Calculated properties

* F12 H1 Ir2 Na5 [P1]: r²SCAN net spin moment 0.00 μ_B/atom
* Li1 Rh1 S1 Se1 [P3m1]: PBE calculated band gap 0.68 eV
* Bi3 Ni1 Zr5 [P63/mcm]: r²SCAN density 9.66 g/cm3, formation energy with respect to competing phases -44 meV atom⁻¹, cohesive energy (E_coh) 4.95 eV per atom, total density of states (TDOS) at EF 0.70 per eV per atom
* Ca1 O6 V2 [C2/m]: r²SCAN+rVV10 density 3.27 g/cm3, formation energy with respect to competing phases -7 meV atom⁻¹, cohesive energy (E_coh) 6.08 eV per atom
* ScCuSiH [P-6m2]: PBEsol ρel-ph (T = 300 K, lowest-resistivity direction) 11.57 micro-ohm cm, electrical resistivity anisotropy ratio (max/min) 1.88, electron-phonon resistivity at 77 K in the Ziman approximation 2.04 micro-ohm cm, temperature coefficient of the phonon-limited resistivity at 300 K 0.42 % per K, Drude relaxation time at 300 K 9.8 fs, PBEsol plasma energy 5.45 eV
* Ba1 I1 Na1 O1 [P4/nmm]: r²SCAN+rVV10 (remark: without LO-TO splitting) highest-frequency Γ mode without LO–TO splitting 327 1/cm
* Be1 Li1 P1 [P4/nmm]: HSE06 calculated minimum direct band gap 2.23 eV
* Ge1 Ir3 Zn2 [P-62m]: r²SCAN formation enthalpy -0.18 eV per atom